DFT results

orthorhombic InGe2Te3 in Immm | r2SCAN+rVV10 | net magnetic moment μ 0.00 μB/atom
monoclinic Ag2InGaO4 in C2/m | r2SCAN | net magnetic moment μ 0.00 μB/atom
triclinic SrMg15Ta8N24 in P1 | r2SCANh | net magnetic moment μ 0.00 μB/atom
orthorhombic Ti2Sn3 in Fmmm | r2SCAN (remark: the magnetic order is undecided) | net magnetic moment μ 0.01 μB/atom